| Formula | Space group | Case | Method | Remark | Result | experiment |
|---|---|---|---|---|---|---|
| Cu$_{3}$Ti | No. 123 | - | PBEsol | - | wavenumber of the lowest-lying optical phonon at the Brillouin zone centre (negative if imaginary) 138.6 1/cm; ρ$_{ph}$(300 K) in the ab plane 14.92 micro-ohm cm; electron-phonon mass enhancement parameter λ 0.502; electron mean free path at 300 K 5.793 nm | - |
| In$_{3}$Hg$_{2}$Na$_{3}$Te$_{8}$ | No. 81 | - | r2SCAN | - | E$_{form}$ -0.59 eV atom⁻¹ | - |
| rhombohedral perovskite lanthanum aluminate | - | - | HSE06 | - | theoretical band-gap energy 5.31 eV | band gap 5.6 eV (perovskite) |
| Co$_{2}$LuGe$_{2}$ | No. 69 | - | HSEsol | - | average DOS within approximately ±0.4 eV of the Fermi level 0.248 states/eV per atom | - |
| Pb3S2Se | Immm | - | rSCAN | - | theoretical band-gap energy 0.63 eV | - |
| Ag4S3 | I41/amd | - | r2SCAN | - | average DOS within approximately ±0.4 eV of the Fermi level 0.386 states/eV per atom | - |
| Ca$_{2}$RbCsP$_{2}$ | No. 99 | - | PBEsol | - | E$_{form}$ -0.81 eV atom⁻¹ | - |
| Mg3ZnO4 | Cmmm | +3.6% biaxial strain in the (001) plane, other dimensions held | HSE06 | - | theoretical direct gap E$_{g}$,dir 4.717 eV | - |
| PbAtI | No. 8 | - | r2SCAN+rVV10 | - | direction-averaged hole mass m$_{h}$ (harmonic mean) 0.699 mₑ; maximum zone-centre phonon frequency ω$_{max}$ of the modelled cell 119.5 1/cm; mixing energy relative to PbAt$_{2}$ and PbI$_{2}$ in the P63mc structure 0.385 meV/atom | - |
| ZnPdPtZr | No. 44 | - | HSE06 | - | average DOS within approximately ±0.2 eV of the Fermi level 0.475 states/eV per atom; mean Fermi velocity ⟨v$_{F}$⟩ 6.178 10⁵ m/s | - |
| Cd5S4Se | I-4 | - | LDA | - | CBM effective mass 0.08 mₑ | - |
| La2LiCuZn4 | Amm2 | - | PBEsol | without LO-TO splitting | highest phonon wavenumber at q = 0 (without LO–TO splitting) 399 1/cm | - |
| In2Al3P2Sb3 | R3m | - | CAM-B3LYP | - | theoretical band-gap energy 2.91 eV | - |
| Al4Si4AsP3 | Cm | - | r2SCAN | - | theoretical band-gap energy 1.32 eV | - |
| AlPdRh$_{2}$ | No. 123 | - | PBEsol | without LO-TO splitting | highest phonon wavenumber at q = 0 (without LO–TO splitting) 274 1/cm | - |
| Ni$_{2}$PtSi$_{4}$ | No. 166 | at 6 GPa | r2SCAN | - | wavenumber of the lowest-lying optical phonon at the Brillouin zone centre (negative if imaginary) 77.01 1/cm | - |
| Rh$_{2}$RuCuHf$_{8}$ | No. 139 | - | PBEsol | - | average DOS within approximately ±0.4 eV of the Fermi level 0.753 states/eV per atom; Hill shear modulus 67.05 GPa; Young's modulus E in the Hill approximation 175.9 GPa; C11 249.0 GPa; C12 106.2 GPa; C13 120.2 GPa | - |
| CuLaSi | No. 194 | -4.5% uniaxial strain along [11-20] | PBEsol | - | wavenumber of the lowest-lying optical phonon at the Brillouin zone centre (negative if imaginary) 74.80 1/cm | - |
| Ag$_{2}$CaSiS$_{3}$Se | No. 1 | - | PBEsol | - | bulk modulus B 46 GPa | - |
| Co$_{2}$Pt | No. 63 | - | PBEsol | without LO-TO splitting | highest phonon wavenumber at q = 0 (without LO–TO splitting) 258 1/cm | - |
| In4PAs2Sb | I-4 | - | r2SCAN | - | D$_{calc}$ 5.392 g/cc; mean nearest-neighbor separation 2.631 Å; length of lattice vector a 6.170 Å; lattice parameter c 12.33 Å; average In-site bond length (4 nearest neighbors) 2.673 Å | - |
| Nb2CuSn | P4/mmm | - | LDA | doubtful | mean Fermi velocity ⟨v$_{F}$⟩ 5.251 10⁵ m/s | - |
| Au$_{8}$TaZr | No. 65 | - | SOGGA | - | average DOS within approximately ±0.2 eV of the Fermi level 0.503 states/eV per atom | - |
| Ga6PAs4Sb | Pmm2 | - | PBEsol | - | E$_{form}$ -0.27 eV atom⁻¹ | - |